DFT results

YCuTeS [P3m1], start: r²SCAN, carriers: both by G0W0@r²SCAN → minimum eigenvalue of the G0W0 electron effective mass tensor 0.54 m0, G₀W₀ conduction-band effective mass in the heavy-mass direction 17.63 m0, assured conduction-band density of states effective mass in the G0W0 approximation 4.12 m0, electron Fermi-surface complexity factor from one-shot GW 16.2, assured N_v*K* for electrons from one-shot GW 13.9, m_h* (G0W0, lightest direction) 0.25 m0
SbI₂Cl [P-1], start: r²SCAN, carriers: both by G0W0@r²SCAN → minimum eigenvalue of the G0W0 electron effective mass tensor 0.52 m0, G₀W₀ conduction-band effective mass in the heavy-mass direction 4.79 m0, assured conduction-band density of states effective mass in the G0W0 approximation 1.54 m0, electron Fermi-surface complexity factor from one-shot GW 1.7, assured N_v*K* for electrons from one-shot GW 1.7, m_h* (G0W0, lightest direction) 0.58 m0